Simulation summary

* Ca2Cu2US5 [C2/m]: r2SCAN meta-GGA hole mass (along b) 1.1 m_e
* trigonal ScPd2In2 [P-3m1]: r2SCAN meta-GGA absorption of a small sphere in water (400 to 700 nm) 14 μm²/μm³, absorption of a small sphere in water (700 to 1350 nm) 6.0 μm²/μm³
* CaMg4S5 [C2/m]: r2SCAN meta-GGA hole mass (at 9° from c) 0.85 m_e, hole mass (at 9° from the normal to the bc plane) 1.3 m_e, hole mass (along b) 1.5 m_e
* C13H14BrCuN3O6 [P-1]: r²SCAN+rVV10 mean Bader basin volume (N) 10.3 Å³, mean Bader basin volume (H) 4.8 Å³, mean Bader basin volume (Cu) 11.1 Å³, mean Bader basin volume (C) 9.7 Å³, mean Bader basin volume (O) 16.1 Å³, mean Bader basin volume (Br) 35.1 Å³
* orthorhombic Sr2AlTiS5 [Cmc2_1]: r2SCAN meta-GGA elastic constant (C44) 26.1 GPa, elastic constant (C55) 42.2 GPa, elastic constant (C66) 36.7 GPa
* BaAg6Te4 [Cm]: r²SCAN+rVV10 electrons per atom (filled shells, Ag 4d) 9.9, band centre from the valence band top (filled shells, Ag 4d) -4.42 eV, electrons per atom (filled shells, Ba 5p) 6.0, band centre from the valence band top (filled shells, Ba 5p) -13.80 eV, electrons per atom (filled shells, Te 5s) 1.8, band centre from the valence band top (filled shells, Te 5s) -11.41 eV
* monoclinic Sr2Y3Te6 [C2/m]: r²SCAN+rVV10 field gradient Vzz (Sr) -0.75 ×10²¹ V/m², field gradient's asymmetry (Sr) 0.13, quadrupole coupling size (Sr) 5.56 MHz, highest NQR line (Sr) 0.925 MHz
* tetragonal Zr2TiAuN [P4/mmm]: r2SCAN meta-GGA calculated band gap 0.00 eV